[r2SCAN+D3(BJ)-ATM] triclinic ordered NbAs₀.₇₅P₀.₂₅ (P1), P1 order with 44% unlike pairs (remark: doubtful: it includes the strain energy of another functional's geometry): energy relative to the Cm ordering = 2.382 meV per atom
[PW91] triclinic GST-225 (P1), P1 order with 56% unlike pairs (remark: doubtful: it includes the strain energy of another functional's geometry): energy relative to the Cm ordering = -0.968 meV per atom
[DFT (PBEsol)] triclinic Ge₂BiSbTe₅ (P1), P1 order with 33% unlike pairs (remark: doubtful: the cells may differ in a second way, such as a distortion that only some of them made, so their differences needn't come from the stated change): energy relative to the Cm ordering = -2.369 meV per atom
[WC] Pt2SeTe3 (P-1) (remark: doubtful: it includes the strain energy of another functional's geometry): energy relative to the Cm ordering = 1.530 meV per atom
[MACE-MPA-0+D3(BJ) (machine-learned potential)] CdZn3O4 (P1), P1 order with 42% unlike pairs: energy relative to the Cm ordering = 0.000 meV per atom
[MACE-MPA-0 (machine-learned potential)] orthorhombic ordered CdS₀.₅Se₀.₅ (Pmn2₁): energy relative to the Cm ordering = 0.687 meV per atom
[DFT (PBE)] NbWCN (Fdd2) (remark: doubtful: it includes the strain energy of another functional's geometry): energy relative to the Cm ordering = 0.035 meV per atom
[DFT-LDA] orthorhombic ordered Al₀.₅Ga₀.₅As (Pmc2₁): energy relative to the Cm ordering = 0.637 meV per atom
[SCAN] triclinic MgCdZn₂O₄ (P1), P1 order with 73% unlike pairs (remark: doubtful: it includes the strain energy of another functional's geometry): energy relative to the Cm ordering = -11.20 meV per atom
[PET-MAD-S 1.6 (machine-learned potential)] WMoN2 (Pnnm) (remark: doubtful: the cells may differ in a second way, such as a distortion that only some of them made, so their differences needn't come from the stated change): energy relative to the Cm ordering = 43.94 meV per atom
[DFT (PBE)] triclinic SnGe₂Te₃ (P1), P1 order with 50% unlike pairs: energy relative to the Cm ordering = -1.646 meV per atom
[r2SCAN meta-GGA] triclinic Zn₄S₂SeTe (P1), P1 order with 58% unlike pairs (remark: doubtful: it includes the strain energy of another functional's geometry): energy relative to the Cm ordering = 6.232 meV per atom
[r2SCAN meta-GGA] monoclinic CoCu (C2/m), C2/m order (remark: doubtful: it includes the strain energy of another functional's geometry): energy relative to the Cm ordering = 4.649 meV per atom
[DFT-LDA] rhombohedral ordered Sc₀.₅Al₀.₅N (R3̄m) (remark: doubtful: it includes the strain energy of another functional's geometry): energy relative to the Cm ordering = -30.75 meV per atom
[rev-vdW-DF2] W2Se3S (R3m): energy relative to the Cm ordering = -0.342 meV per atom
[PBEsol+D3(BJ)] monoclinic ordered Zn₀.₂₅Cd₀.₇₅S (Pm), P1 order with 42% unlike pairs (remark: doubtful: it includes the strain energy of another functional's geometry): energy relative to the Cm ordering = -2.857 meV per atom
[PBE+D3] monoclinic ordered HgS₀.₅Se₀.₅ (Cm) (remark: doubtful: it includes the strain energy of another functional's geometry): energy relative to the Cm ordering = 3.576 meV per atom